a free-standing (101) film of 12 cation layers cut from monoclinic (P21/c) HfO2, bare / r2SCAN+rVV10 (remark: not checked against measurements) / mean metal–ligand bond distance ⟨d⟩ in metal layer 1 numbered from the surface and averaged over the two faces 2.021 Å / mean metal–ligand bond distance ⟨d⟩ in metal layer 2 numbered from the surface and averaged over the two faces 2.105 Å / mean metal–ligand bond distance ⟨d⟩ in metal layer 3 numbered from the surface and averaged over the two faces 2.123 Å / mean metal–ligand bond distance ⟨d⟩ in metal layer 4 numbered from the surface and averaged over the two faces 2.124 Å / mean metal–ligand bond distance ⟨d⟩ in metal layer 5 numbered from the surface and averaged over the two faces 2.124 Å / mean metal–ligand bond distance ⟨d⟩ in metal layer 6 numbered from the surface and averaged over the two faces 2.124 Å
a free-standing (001) film of 6 cation layers cut from monoclinic (P21/c) Hf0.5Zr0.5O2, Hf and Zr in alternate planes, 1×2 cell, bare / r2SCAN+rVV10 (remark: not checked against measurements) / mean metal–ligand bond distance ⟨d⟩ in metal layer 1 numbered from the surface and averaged over the two faces 2.046 Å / mean metal–ligand bond distance ⟨d⟩ in metal layer 2 numbered from the surface and averaged over the two faces 2.130 Å / mean metal–ligand bond distance ⟨d⟩ in metal layer 3 numbered from the surface and averaged over the two faces 2.132 Å
slab model of the antipolar orthorhombic Pbca ZrO2 (100) surface (free-standing, 5 cation layers), hkl relative to a 10.1 Å × 5.3 Å × 5.1 Å cell, unpassivated / r2SCAN+rVV10 (remark: not checked against measurements; it may have no barrier to the lower form; only metastable) / mean cation–anion bond length in cation layer 1 (numbered from the higher-vacuum-level side) 2.087 Å / mean cation–anion bond length in cation layer 2 (numbered from the higher-vacuum-level side) 2.145 Å / mean cation–anion bond length in cation layer 3 (numbered from the higher-vacuum-level side) 2.134 Å / mean cation–anion bond length in cation layer 4 (numbered from the higher-vacuum-level side) 2.142 Å / mean cation–anion bond length in cation layer 5 (numbered from the higher-vacuum-level side) 2.077 Å